Simulation summary

According to r²SCAN, a statistically disordered mixed crystal of ZnO₁₋ₓTeₓ (x = 0.062) (space group P6₃mc, no. 186) has an enthalpy of mixing of 74.6 meV/atom, an alloy interaction parameter of 2.547 eV per shared site, a crystal density of 5.86 g/cm3 and a relative volume deviation from Vegard's law of -0.5 %. At the r²SCAN level, a statistically disordered mixed crystal of MgₓZn₁₋ₓSiP₂ (x = 0.375) (space group I4̄2d, no. 122) shows an enthalpy of mixing of 11.6 meV/atom, an alloy interaction parameter of 0.197 eV per shared site, a crystal density of 2.96 g/cm3 and a relative volume deviation from Vegard's law of 0.0 %. At the r²SCAN level, a random alloy of Ti0.75Sc0.25Au4 (space group I4/m) shows an enthalpy of mixing of -5.4 meV/atom, an alloy interaction parameter of -0.145 eV per shared site, a net spin magnetic moment per atom of 0.00 Bohr magnetons per atom, a crystal density of 16.2 g/cm3 and a relative volume deviation from Vegard's law of -0.3 %. At the r2SCAN+U level, a statistically disordered mixed crystal of Sr₂V₀.₆₂₅Ti₀.₃₇₅O₄ (space group I4/mmm, no. 139) shows an enthalpy of mixing of -1.8 meV/atom, an alloy interaction parameter of -0.052 eV per shared site, a net spin magnetic moment per atom of 0.00 Bohr magnetons per atom, a crystal density of 5.10 g/cm3 and a relative volume deviation from Vegard's law of -0.1 %. According to r²SCAN, a statistically disordered mixed crystal of CuAlₓGa₁₋ₓSe₂ (x = 0.125) (space group I4̄2d, no. 122) has an enthalpy of mixing of 0.3 meV/atom, an alloy interaction parameter of 0.011 eV per shared site, a crystal density of 5.45 g/cm3 and a relative volume deviation from Vegard's law of 0.0 %. According to r2SCAN+rVV10, a statistically disordered mixed crystal of Ba₀.₃₁₂Sr₂.₆₈₈GeO (space group Pnma, no. 62) has an enthalpy of mixing of 7.7 meV/atom, an alloy interaction parameter of 0.138 eV per shared site, a crystal density of 4.70 g/cm3 and a relative volume deviation from Vegard's law of 0.1 %. According to r2SCAN+U, a statistically disordered mixed crystal of Ta₂V₀.₅Cr₀.₅O₆ (space group P4₂/mnm, no. 136) has an enthalpy of mixing of -2.4 meV/atom, an alloy interaction parameter of -0.086 eV per shared site, a net spin magnetic moment per atom of 0.00 Bohr magnetons per atom, a crystal density of 8.10 g/cm3 and a relative volume deviation from Vegard's law of -0.1 %. At the r2SCAN+U level, a statistically disordered mixed crystal of Ni₂Ge₀.₂₅Fe₀.₇₅O₄ (space group Fd3̄m, no. 227) shows an enthalpy of mixing of 0.9 meV/atom, an alloy interaction parameter of 0.033 eV per shared site, a net spin magnetic moment per atom of 0.07 Bohr magnetons per atom, a crystal density of 5.70 g/cm3 and a relative volume deviation from Vegard's law of 0.1 %.